crystal; symmetry; functional; magnetic moment per atom [μ_B/atom]
Ni5Cu2Au2; Immm, #71; BEEF-vdW; 0.2